Relaxed structures from a DFT study of Mo on Zr's site at the prismatic ⟨a⟩ edge dislocation in Zr (P63/mmc)

They can include metastable forms and reference structures, such as a clean host or a free molecule. Learned potentials proposed many of the starting structures, and made any amorphous part.

The defect in the dipole's cell (MoZr647), relaxed in PBEsol with the first 418 atoms held:
648
Lattice="42.8226 0 0 1.4974 33.2304 0 0 0 10.2462" pbc="T T T"
Zr 25.672 1.623 0.001
Zr 35.514 1.585 0.002
Zr 22.397 1.718 0.001
Zr 38.797 1.658 0.001
Zr 19.105 1.843 0.001
Zr 42.098 1.768 0.001
Zr 2.595 1.905 0.001
Zr 5.899 1.98 0.001
Zr 9.207 1.999 0
Zr 12.515 1.992 0
Zr 15.815 1.95 0.001
Zr 27.325 4.314 0.002
Zr 30.59 4.271 0.002
Zr 33.858 4.281 0.002
Zr 37.131 4.336 0.002
Zr 24.057 4.397 0.002
Zr 40.414 4.427 0.001
Zr 20.778 4.509 0.001
Zr 0.894 4.551 0.001
Zr 17.471 4.646 0.001
Zr 4.231 4.682 0.001
Zr 7.544 4.727 0
Zr 10.853 4.735 0
Zr 14.162 4.714 0.001
Zr 28.981 7.032 0.002
Zr 32.212 7.011 0.002
Zr 35.45 7.041 0.002
Zr 25.745 7.098 0.002
Zr 38.702 7.116 0.001
Zr 22.488 7.199 0.002
Zr 41.988 7.227 0.001
Zr 19.185 7.325 0.002
Zr 2.51 7.369 0
Zr 5.886 7.537 -0.001
Zr 15.815 7.493 0.002
Zr 9.193 7.571 0
Zr 12.492 7.559 0
Zr 27.467 9.833 0.002
Zr 30.615 9.784 0.002
Zr 33.768 9.786 0.002
Zr 36.917 9.84 0.002
Zr 24.33 9.92 0.002
Zr 40.05 9.937 0.001
Zr 21.213 10.041 0.002
Zr 43.151 10.082 0
Zr 18.153 10.219 0.001
Zr 3.355 10.304 0
Zr 6.324 10.525 0
Zr 15.158 10.459 0
Zr 9.267 10.57 -0.001
Zr 12.204 10.558 0.001
Zr 22.896 12.801 0.002
Zr 41.447 12.831 0.001
Zr 1.659 13.036 0
Zr 19.847 12.976 0.001
Zr 4.687 13.236 0
Zr 16.818 13.181 0.001
Zr 7.727 13.33 0
Zr 10.751 13.344 0
Zr 13.777 13.309 0.001
Zr 21.46 15.733 0.001
Zr 18.414 15.911 0.001
Zr 3.085 15.954 0
Zr 15.351 16.044 0
Zr 6.154 16.076 0
Zr 9.221 16.135 0
Zr 12.281 16.124 0
Zr 19.999 18.65 0.001
Zr 4.565 18.797 0
Zr 16.923 18.771 0
Zr 7.654 18.88 0
Zr 10.747 18.906 0
Zr 13.839 18.861 0
Zr 18.519 21.497 0
Zr 6.061 21.604 0
Zr 12.302 21.647 0
Zr 15.416 21.59 0
Zr 9.18 21.653 0
Zr 20.145 24.205 0
Zr 4.434 24.31 0.001
Zr 17.028 24.303 0
Zr 7.579 24.374 0
Zr 10.735 24.395 0
Zr 13.888 24.37 0
Zr 2.624 26.989 0.001
Zr 18.805 26.991 0
Zr 5.873 27.066 0.001
Zr 9.109 27.109 0
Zr 12.341 27.111 0
Zr 15.57 27.069 0
Zr 20.538 29.638 0
Zr 4.163 29.723 0.001
Zr 17.263 29.738 0
Zr 7.441 29.791 0
Zr 10.717 29.817 0
Zr 13.992 29.8 0
Zr 41.984 32.232 0.001
Zr 22.217 32.285 0.001
Zr 2.478 32.367 0.001
Zr 18.929 32.405 0.001
Zr 5.774 32.464 0.001
Zr 9.064 32.509 0
Zr 12.359 32.514 0
Zr 15.648 32.483 0.001
Zr 24.01 0.812 2.562
Zr 20.722 0.927 2.562
Zr 40.465 0.885 2.563
Zr 0.959 1.019 2.562
Zr 17.437 1.04 2.562
Zr 4.252 1.104 2.562
Zr 7.548 1.144 2.562
Zr 10.858 1.146 2.562
Zr 14.158 1.115 2.562
Zr 28.945 3.427 2.563
Zr 32.221 3.416 2.563
Zr 35.497 3.45 2.563
Zr 25.674 3.481 2.563
Zr 38.778 3.525 2.563
Zr 22.4 3.577 2.563
Zr 42.074 3.641 2.563
Zr 19.111 3.702 2.562
Zr 2.565 3.772 2.562
Zr 5.868 3.815 2.562
Zr 9.192 3.811 2.562
Zr 12.52 3.81 2.562
Zr 15.829 3.793 2.562
Zr 30.59 6.118 2.563
Zr 33.822 6.127 2.563
Zr 24.126 6.227 2.563
Zr 27.36 6.154 2.563
Zr 37.06 6.177 2.563
Zr 20.871 6.325 2.563
Zr 40.314 6.259 2.563
Zr 0.78 6.364 2.562
Zr 4.149 6.444 2.561
Zr 7.514 6.436 2.561
Zr 10.855 6.436 2.562
Zr 14.204 6.439 2.563
Zr 17.565 6.43 2.563
Zr 32.183 8.837 2.564
Zr 25.886 8.916 2.563
Zr 29.029 8.854 2.564
Zr 35.339 8.866 2.564
Zr 38.481 8.937 2.563
Zr 22.765 9.011 2.563
Zr 41.598 9.038 2.562
Zr 19.672 9.122 2.563
Zr 1.852 9.156 2.561
Zr 7.788 9.242 2.561
Zr 10.742 9.245 2.56
Zr 13.693 9.245 2.559
Zr 4.849 9.253 2.56
Zr 16.643 9.253 2.563
Zr 24.39 11.719 2.563
Zr 39.957 11.738 2.563
Zr 21.299 11.835 2.563
Zr 43.042 11.869 2.562
Zr 3.256 12.031 2.561
Zr 18.245 11.991 2.562
Zr 6.252 12.135 2.561
Zr 9.245 12.12 2.561
Zr 12.247 12.128 2.562
Zr 15.234 12.129 2.562
Zr 22.905 14.56 2.562
Zr 19.847 14.716 2.562
Zr 1.649 14.751 2.562
Zr 4.686 14.91 2.562
Zr 16.806 14.877 2.562
Zr 7.721 14.977 2.562
Zr 10.741 14.984 2.562
Zr 13.764 14.97 2.562
Zr 21.44 17.472 2.562
Zr 18.396 17.64 2.562
Zr 3.083 17.668 2.562
Zr 6.146 17.778 2.561
Zr 9.209 17.829 2.561
Zr 12.265 17.821 2.561
Zr 15.333 17.754 2.562
Zr 20.008 20.408 2.561
Zr 16.929 20.532 2.562
Zr 4.534 20.555 2.562
Zr 7.631 20.631 2.562
Zr 13.832 20.615 2.561
Zr 10.731 20.654 2.562
Zr 18.584 23.295 2.561
Zr 6 23.404 2.562
Zr 12.303 23.443 2.561
Zr 15.45 23.387 2.561
Zr 9.15 23.45 2.561
Zr 20.449 26.014 2.561
Zr 4.234 26.131 2.562
Zr 17.187 26.119 2.561
Zr 7.483 26.199 2.562
Zr 10.718 26.221 2.562
Zr 13.95 26.192 2.561
Zr 2.528 28.824 2.562
Zr 18.88 28.819 2.561
Zr 5.808 28.908 2.562
Zr 15.611 28.906 2.561
Zr 9.079 28.956 2.562
Zr 12.346 28.957 2.561
Zr 23.836 31.37 2.562
Zr 20.542 31.496 2.562
Zr 43.67 31.486 2.562
Zr 4.143 31.59 2.562
Zr 17.265 31.596 2.562
Zr 7.425 31.656 2.562
Zr 10.708 31.683 2.562
Zr 13.991 31.662 2.562
Zr 25.672 1.623 5.125
Zr 35.515 1.585 5.125
Zr 22.397 1.718 5.124
Zr 38.797 1.658 5.125
Zr 19.105 1.843 5.124
Zr 42.098 1.768 5.124
Zr 2.595 1.905 5.124
Zr 5.899 1.98 5.124
Zr 9.207 1.999 5.123
Zr 12.515 1.992 5.123
Zr 15.815 1.95 5.124
Zr 27.325 4.314 5.125
Zr 30.59 4.271 5.125
Zr 33.857 4.28 5.125
Zr 37.131 4.336 5.125
Zr 24.057 4.397 5.125
Zr 40.414 4.427 5.124
Zr 20.778 4.509 5.124
Zr 0.894 4.551 5.124
Zr 17.471 4.646 5.124
Zr 4.231 4.682 5.124
Zr 7.544 4.728 5.123
Zr 10.853 4.735 5.123
Zr 14.162 4.714 5.124
Zr 28.981 7.032 5.125
Zr 32.212 7.011 5.125
Zr 35.45 7.041 5.125
Zr 25.745 7.098 5.125
Zr 38.702 7.116 5.125
Zr 22.489 7.199 5.125
Zr 41.988 7.227 5.124
Zr 19.185 7.325 5.125
Zr 2.51 7.369 5.123
Zr 5.886 7.537 5.122
Zr 15.815 7.493 5.125
Zr 9.193 7.571 5.123
Zr 12.492 7.559 5.123
Zr 27.467 9.833 5.125
Zr 30.615 9.784 5.125
Zr 33.768 9.786 5.125
Zr 36.917 9.84 5.125
Zr 24.33 9.92 5.125
Zr 40.05 9.937 5.124
Zr 21.213 10.041 5.125
Zr 43.151 10.082 5.123
Zr 18.153 10.219 5.124
Zr 3.355 10.304 5.123
Zr 6.324 10.525 5.123
Zr 15.158 10.459 5.123
Zr 9.267 10.57 5.123
Zr 12.204 10.558 5.124
Zr 22.896 12.801 5.125
Zr 41.447 12.831 5.124
Zr 1.659 13.036 5.123
Zr 19.847 12.975 5.125
Zr 4.687 13.236 5.123
Zr 16.818 13.181 5.124
Zr 7.727 13.33 5.123
Zr 10.75 13.344 5.123
Zr 13.776 13.309 5.124
Zr 21.46 15.733 5.124
Zr 18.414 15.911 5.124
Zr 3.085 15.954 5.123
Zr 15.351 16.044 5.124
Zr 6.154 16.076 5.123
Zr 9.221 16.135 5.123
Zr 12.281 16.124 5.123
Zr 19.999 18.65 5.124
Zr 4.565 18.797 5.123
Zr 16.923 18.771 5.124
Zr 7.654 18.88 5.123
Zr 10.747 18.906 5.123
Zr 13.839 18.861 5.123
Zr 18.519 21.497 5.123
Zr 6.061 21.604 5.123
Zr 12.302 21.647 5.123
Zr 15.416 21.59 5.123
Zr 9.18 21.653 5.123
Zr 20.145 24.205 5.123
Zr 4.434 24.31 5.124
Zr 17.028 24.303 5.123
Zr 7.579 24.374 5.123
Zr 10.735 24.395 5.123
Zr 13.888 24.37 5.123
Zr 2.624 26.989 5.124
Zr 18.805 26.991 5.123
Zr 5.873 27.066 5.124
Zr 9.109 27.109 5.123
Zr 12.341 27.111 5.123
Zr 15.57 27.069 5.123
Zr 20.538 29.638 5.123
Zr 4.163 29.723 5.124
Zr 17.263 29.738 5.123
Zr 7.441 29.791 5.123
Zr 10.717 29.817 5.123
Zr 13.992 29.8 5.123
Zr 41.984 32.232 5.124
Zr 22.217 32.285 5.124
Zr 2.478 32.367 5.124
Zr 18.929 32.405 5.124
Zr 5.774 32.464 5.124
Zr 9.064 32.509 5.124
Zr 12.359 32.514 5.123
Zr 15.648 32.483 5.124
Zr 24.01 0.812 7.685
Zr 20.722 0.927 7.685
Zr 40.465 0.885 7.686
Zr 0.959 1.019 7.685
Zr 17.437 1.04 7.685
Zr 4.252 1.104 7.685
Zr 7.547 1.144 7.685
Zr 10.857 1.146 7.685
Zr 14.158 1.115 7.685
Zr 28.945 3.427 7.686
Zr 32.221 3.416 7.686
Zr 35.497 3.45 7.686
Zr 25.674 3.481 7.686
Zr 38.778 3.526 7.686
Zr 22.4 3.577 7.686
Zr 42.074 3.641 7.686
Zr 19.111 3.702 7.685
Zr 2.565 3.772 7.686
Zr 5.868 3.815 7.685
Zr 9.192 3.811 7.685
Zr 12.52 3.81 7.685
Zr 15.829 3.793 7.685
Zr 30.59 6.118 7.686
Zr 33.822 6.127 7.686
Zr 24.126 6.227 7.686
Zr 27.36 6.154 7.686
Zr 37.06 6.177 7.686
Zr 20.871 6.325 7.686
Zr 40.314 6.259 7.686
Zr 0.78 6.364 7.685
Zr 4.149 6.444 7.684
Zr 7.513 6.436 7.684
Zr 10.855 6.436 7.685
Zr 14.203 6.439 7.686
Zr 17.565 6.43 7.686
Zr 32.183 8.837 7.687
Zr 25.886 8.916 7.686
Zr 29.029 8.854 7.687
Zr 35.339 8.866 7.687
Zr 38.481 8.937 7.686
Zr 22.765 9.011 7.686
Zr 41.598 9.038 7.685
Zr 19.672 9.122 7.686
Zr 1.852 9.156 7.684
Zr 7.788 9.242 7.684
Zr 10.742 9.245 7.683
Zr 13.693 9.245 7.682
Zr 4.849 9.253 7.683
Zr 16.643 9.253 7.686
Zr 24.39 11.719 7.686
Zr 39.957 11.738 7.686
Zr 21.299 11.835 7.686
Zr 43.042 11.869 7.685
Zr 3.256 12.031 7.684
Zr 18.245 11.991 7.685
Zr 6.252 12.135 7.684
Zr 9.245 12.12 7.684
Zr 12.247 12.129 7.685
Zr 15.234 12.129 7.685
Zr 22.905 14.56 7.686
Zr 19.847 14.716 7.685
Zr 1.649 14.751 7.685
Zr 4.686 14.91 7.685
Zr 16.806 14.877 7.685
Zr 7.721 14.977 7.685
Zr 10.741 14.984 7.685
Zr 13.764 14.969 7.685
Zr 21.44 17.472 7.685
Zr 18.396 17.64 7.685
Zr 3.083 17.668 7.685
Zr 6.146 17.778 7.684
Zr 9.209 17.829 7.684
Zr 12.265 17.821 7.684
Zr 15.333 17.754 7.685
Zr 20.008 20.408 7.684
Zr 16.929 20.532 7.684
Zr 4.534 20.555 7.685
Zr 7.631 20.631 7.685
Zr 13.832 20.615 7.684
Zr 10.731 20.654 7.685
Zr 18.584 23.295 7.684
Zr 6 23.404 7.685
Zr 12.303 23.443 7.684
Zr 15.45 23.387 7.684
Zr 9.15 23.45 7.684
Zr 20.449 26.014 7.684
Zr 4.234 26.131 7.685
Zr 17.187 26.119 7.684
Zr 7.483 26.199 7.685
Zr 10.719 26.221 7.684
Zr 13.95 26.192 7.684
Zr 2.528 28.824 7.685
Zr 18.88 28.819 7.685
Zr 5.808 28.908 7.685
Zr 15.611 28.906 7.684
Zr 9.079 28.956 7.684
Zr 12.346 28.957 7.685
Zr 23.836 31.37 7.685
Zr 20.542 31.496 7.685
Zr 43.67 31.486 7.686
Zr 4.143 31.59 7.685
Zr 17.265 31.596 7.685
Zr 7.425 31.656 7.685
Zr 10.708 31.683 7.685
Zr 13.991 31.662 7.685
Zr 32.236 1.547 -0.001
Zr 28.95 1.56 0.002
Zr 29.08 12.616 0.001
Zr 32.175 12.572 0.001
Zr 35.277 12.608 0
Zr 25.981 12.689 0.001
Zr 38.375 12.689 0.002
Zr 30.65 15.419 0.001
Zr 27.579 15.475 0.001
Zr 36.764 15.454 -0.001
Zr 24.508 15.571 0.001
Zr 39.825 15.581 0.004
Zr 42.862 15.774 0.004
Zr 26.103 18.335 0.002
Zr 29.159 18.268 0.005
Zr 32.188 18.277 0.009
Zr 38.225 18.319 0.022
Zr 23.057 18.489 0
Zr 41.257 18.512 0
Zr 36.676 21.033 0.023
Zr 30.697 21.135 0.006
Zr 24.663 21.215 0
Zr 21.611 21.375 0.001
Zr 42.692 21.392 0.002
Zr 2.958 21.515 0.003
Zr 26.244 23.959 0.002
Zr 40.98 24.101 0.02
Zr 1.281 24.214 0
Zr 25.383 26.789 0
Zr 32.112 26.785 0.007
Zr 35.441 26.769 0.026
Zr 22.065 26.893 0
Zr 42.168 26.878 0.013
Zr 27.112 29.436 0.002
Zr 30.443 29.413 0.01
Zr 37.092 29.394 0.008
Zr 23.83 29.511 0
Zr 43.697 29.613 0.002
Zr 28.788 32.102 0.001
Zr 32.096 32.079 0
Zr 35.404 32.085 0.001
Zr 38.688 32.133 0.001
Zr 25.501 32.18 0.002
Zr 33.745 21.209 0.144
Zr 37.932 23.931 0.081
Zr 32.156 23.971 0.121
Zr 27.292 0.74 2.563
Zr 30.588 0.715 2.562
Zr 33.876 0.724 2.563
Zr 37.164 0.777 2.563
Zr 27.495 11.634 2.563
Zr 30.607 11.58 2.563
Zr 33.732 11.584 2.563
Zr 36.849 11.644 2.563
Zr 32.16 14.32 2.563
Zr 29.071 14.373 2.563
Zr 35.252 14.363 2.563
Zr 25.987 14.451 2.563
Zr 38.342 14.453 2.563
Zr 41.42 14.584 2.563
Zr 30.635 17.119 2.563
Zr 33.676 17.084 2.563
Zr 27.565 17.186 2.563
Zr 36.748 17.163 2.563
Zr 24.492 17.298 2.562
Zr 39.823 17.324 2.563
Zr 42.861 17.516 2.562
Zr 35.19 19.841 2.563
Zr 29.128 19.936 2.563
Zr 26.086 20.026 2.562
Zr 32.144 19.962 2.563
Zr 38.2 20.089 2.563
Zr 23.054 20.224 2.561
Zr 41.203 20.27 2.563
Zr 1.441 20.437 2.563
Zr 27.701 22.739 2.563
Zr 30.625 22.708 2.564
Mo 33.241 22.687 2.562
Zr 36.003 22.751 2.562
Zr 24.726 22.984 2.561
Zr 39.366 22.955 2.564
Zr 21.69 23.17 2.561
Zr 42.503 23.184 2.563
Zr 2.833 23.316 2.563
Zr 33.769 25.504 2.564
Zr 27.143 25.714 2.561
Zr 30.442 25.706 2.563
Zr 37.106 25.763 2.563
Zr 23.761 25.889 2.561
Zr 40.423 25.891 2.563
Zr 43.779 26.023 2.563
Zr 28.78 28.52 2.562
Zr 32.127 28.486 2.563
Zr 35.379 28.5 2.563
Zr 25.473 28.568 2.562
Zr 38.731 28.559 2.563
Zr 22.162 28.706 2.562
Zr 42.055 28.713 2.563
Zr 30.438 31.24 2.563
Zr 33.74 31.225 2.563
Zr 27.126 31.275 2.562
Zr 37.04 31.251 2.563
Zr 40.346 31.345 2.562
Zr 33.745 21.211 4.98
Zr 37.933 23.932 5.049
Zr 32.153 23.972 5.011
Zr 32.235 1.547 5.127
Zr 28.95 1.559 5.124
Zr 29.08 12.615 5.125
Zr 32.175 12.572 5.125
Zr 35.277 12.608 5.126
Zr 25.981 12.689 5.125
Zr 38.375 12.689 5.125
Zr 30.65 15.418 5.126
Zr 33.689 15.396 5.129
Zr 27.579 15.475 5.125
Zr 36.764 15.454 5.127
Zr 24.508 15.57 5.124
Zr 39.825 15.581 5.122
Zr 42.862 15.774 5.121
Zr 35.181 18.207 5.13
Zr 26.103 18.335 5.124
Zr 29.159 18.268 5.121
Zr 32.188 18.277 5.117
Zr 38.225 18.319 5.104
Zr 23.057 18.489 5.124
Zr 41.257 18.512 5.125
Zr 1.49 18.679 5.128
Zr 36.676 21.033 5.101
Zr 27.685 21.088 5.134
Zr 30.697 21.133 5.121
Zr 24.663 21.216 5.124
Zr 21.611 21.375 5.123
Zr 42.692 21.392 5.125
Zr 2.958 21.515 5.122
Zr 26.244 23.959 5.122
Zr 29.181 24.004 5.135
Zr 23.23 24.093 5.125
Zr 40.981 24.101 5.107
Zr 1.281 24.214 5.126
Zr 25.384 26.789 5.123
Zr 28.744 26.805 5.128
Zr 32.113 26.786 5.117
Zr 35.442 26.769 5.101
Zr 38.831 26.75 5.14
Zr 22.065 26.893 5.123
Zr 42.168 26.878 5.112
Zr 27.113 29.436 5.123
Zr 30.442 29.413 5.115
Zr 33.772 29.411 5.136
Zr 37.093 29.394 5.118
Zr 23.83 29.511 5.125
Zr 40.384 29.469 5.128
Zr 43.697 29.613 5.123
Zr 28.788 32.103 5.124
Zr 32.096 32.08 5.125
Zr 35.405 32.085 5.125
Zr 38.688 32.133 5.125
Zr 25.501 32.18 5.123
Zr 39.65 21.228 5.154
Zr 35.075 24.001 5.299
Zr 27.291 0.741 7.686
Zr 30.582 0.715 7.686
Zr 33.884 0.723 7.686
Zr 37.165 0.777 7.686
Zr 27.494 11.635 7.686
Zr 30.607 11.578 7.686
Zr 33.732 11.582 7.686
Zr 36.849 11.643 7.686
Zr 32.155 14.316 7.687
Zr 29.069 14.373 7.686
Zr 35.256 14.368 7.686
Zr 25.987 14.454 7.686
Zr 38.346 14.452 7.686
Zr 41.423 14.579 7.686
Zr 30.634 17.12 7.686
Zr 33.67 17.114 7.686
Zr 27.569 17.189 7.686
Zr 36.757 17.174 7.686
Zr 24.495 17.299 7.685
Zr 39.818 17.301 7.686
Zr 42.861 17.498 7.685
Zr 29.165 19.92 7.686
Zr 32.19 19.93 7.686
Zr 35.153 19.886 7.685
Zr 26.095 20.025 7.685
Zr 38.208 19.995 7.686
Zr 23.059 20.224 7.684
Zr 41.24 20.255 7.686
Zr 1.454 20.446 7.686
Zr 36.568 22.644 7.685
Zr 27.728 22.742 7.686
Zr 30.669 22.695 7.686
Zr 33.586 22.666 7.686
Zr 24.742 22.981 7.685
Zr 39.459 23.055 7.687
Zr 21.694 23.167 7.684
Zr 42.52 23.193 7.687
Zr 2.844 23.315 7.686
Zr 37.048 25.65 7.687
Zr 27.14 25.712 7.684
Zr 30.438 25.701 7.685
Zr 33.73 25.722 7.686
Zr 23.76 25.889 7.684
Zr 40.514 25.911 7.686
Zr 43.794 26.035 7.686
Zr 28.777 28.531 7.685
Zr 32.081 28.499 7.686
Zr 35.431 28.498 7.686
Zr 25.477 28.566 7.685
Zr 38.724 28.551 7.686
Zr 22.162 28.706 7.685
Zr 42.064 28.707 7.686
Zr 30.427 31.236 7.686
Zr 33.745 31.238 7.686
Zr 37.049 31.245 7.686
Zr 27.119 31.277 7.685
Zr 40.349 31.345 7.686
Zr 35.076 24 10.07
Zr 33.689 15.396 10.244
Zr 35.181 18.208 10.242
Zr 1.49 18.679 10.243
Zr 27.686 21.088 10.238
Zr 39.651 21.228 10.219
Zr 29.182 24.005 10.238
Zr 23.23 24.093 10.244
Zr 38.831 26.75 10.233
Zr 28.744 26.806 10.241
Zr 33.772 29.411 10.236
Zr 40.384 29.469 10.244
